Simulation summary

compound	space group	theory	result
CuTaS3	Pnma	r²SCAN+D4	E_f -0.9 eV atom⁻¹
VTi₂GeB₄	P3m1	r²SCAN	modulus of rigidity (G) 175 GPa; Young's modulus (Y) 415 GPa